Y-doped rocksalt Zn₀.₆₇Mg₀.₃₃O with Y on 4.17% of cation sites and charge-compensating cation vacancies on 2.08% (fully relaxed, single Zn₂₉Mg₁₆Y₂O₄₈ SQS) was studied in HSE06 on r2SCAN+rVV10 geometries (remark: not checked against measurements), where its ΔE_VBM with respect to the wurtzite phase (aligned at anion sites) equals 0.14 eV and its LUMO level relative to the wurtzite phase's LUMO, aligned at the anions equals 0.55 eV. B1-phase AlN with In occupying 25% of cation sites (fully relaxed, single Al₃₆In₁₂N₄₈ SQS) was studied in HSE06 on r2SCAN+rVV10 geometries (remark: not checked against measurements), where its ΔE_VBM with respect to the wurtzite phase (aligned at anion sites) equals 0.48 eV and its LUMO level relative to the wurtzite phase's LUMO, aligned at the anions equals 1.26 eV. Within HSE06 on r2SCAN+rVV10 geometries, B1-phase Ga₀.₇₅Sc₀.₂₅N with Lu occupying 16.7% of cation sites (fully relaxed, single Ga₂₈Sc₁₂Lu₈N₄₈ SQS) (remark: not checked against measurements) is found to have a ΔE_VBM with respect to the wurtzite phase (aligned at anion sites) of 0.72 eV and a LUMO level relative to the wurtzite phase's LUMO, aligned at the anions of -0.18 eV. Ge-doped rocksalt Al₀.₆₇Sc₀.₃₃N with Ge on 12.5% of cation sites and charge-compensating cation vacancies on 4.17% (fully relaxed, single Al₂₄Sc₁₆Ge₆N₄₈ SQS) was studied in HSE06 on r2SCAN+rVV10 geometries (remark: not checked against measurements), where its ΔE_VBM with respect to the wurtzite phase (aligned at anion sites) equals 0.01 eV and its LUMO level relative to the wurtzite phase's LUMO, aligned at the anions equals -0.80 eV. Within HSE06 on r2SCAN+rVV10 geometries, rock salt GaN with Ca on 4.17% of the cation sites and Nb on 2.08% of the cation sites (stress-free, one quasi-random Ga45Ca2NbN48 cell) (remark: not checked against measurements) is found to have a ΔE_VBM with respect to the wurtzite phase (aligned at anion sites) of 0.11 eV and a LUMO level relative to the wurtzite phase's LUMO, aligned at the anions of -1.22 eV. layered hexagonal (held flat) AlN with In on 16.7% of the cation sites (stress-free, one quasi-random Al40In8N48 cell) was studied in HSE06 on r2SCAN+rVV10 geometries (remark: not checked against measurements), where its ΔE_VBM with respect to the wurtzite phase (aligned at anion sites) equals 0.99 eV and its LUMO level relative to the wurtzite phase's LUMO, aligned at the anions equals 0.28 eV. rock salt Al0.75Sc0.25N with Si on 6.25% of the cation sites and compensating vacancies on 2.08% of the cation sites (stress-free, one quasi-random Al32Sc12Si3N48 cell) was studied in HSE06 on r2SCAN+rVV10 geometries (remark: not checked against measurements), where its ΔE_VBM with respect to the wurtzite phase (aligned at anion sites) equals 0.20 eV and its LUMO level relative to the wurtzite phase's LUMO, aligned at the anions equals -0.86 eV. AlN:Y (layered hexagonal, planarity enforced, 16.7% of cation sites, adjacent (0001) planes filled sequentially) (σ = 0, Al₄₀Y₈N₄₈ supercell) was studied in HSE06 on r2SCAN+rVV10 geometries (remark: not checked against measurements), where its ΔE_VBM with respect to the wurtzite phase (aligned at anion sites) equals 0.51 eV and its LUMO level relative to the wurtzite phase's LUMO, aligned at the anions equals 0.14 eV. Within HSE06 on r2SCAN+rVV10 geometries, zinc blende GaN with Er on 25% of the cation sites (stress-free, one quasi-random Ga36Er12N48 cell) (remark: not checked against measurements; 4f levels left out) is found to have a ΔE_VBM with respect to the wurtzite phase (aligned at anion sites) of -0.06 eV and a LUMO level relative to the wurtzite phase's LUMO, aligned at the anions of -0.16 eV. rock salt AlN with Lu on 8.33% of the cation sites (stress-free, one quasi-random Al44Lu4N48 cell) was studied in HSE06 on r2SCAN+rVV10 geometries (remark: not checked against measurements), where its ΔE_VBM with respect to the wurtzite phase (aligned at anion sites) equals 0.92 eV and its LUMO level relative to the wurtzite phase's LUMO, aligned at the anions equals 0.08 eV. Within HSE06 on r2SCAN+rVV10 geometries, rock-salt GaN co-doped with 16.7 at.% Zn and 16.7 at.% Si (cation basis) (fully relaxed, single Ga₃₂Zn₈Si₈N₄₈ SQS) (remark: not checked against measurements) is found to have a ΔE_VBM with respect to the wurtzite phase (aligned at anion sites) of -0.05 eV and a LUMO level relative to the wurtzite phase's LUMO, aligned at the anions of -0.87 eV. rock salt Al0.67Sc0.33N with Be on 4.17% of the cation sites and O on 4.17% of the anion sites (stress-free, one quasi-random Al30Sc16Be2N46O2 cell) was studied in HSE06 on r2SCAN+rVV10 geometries (remark: not checked against measurements), where its ΔE_VBM with respect to the wurtzite phase (aligned at anion sites) equals 1.06 eV and its LUMO level relative to the wurtzite phase's LUMO, aligned at the anions equals -0.85 eV.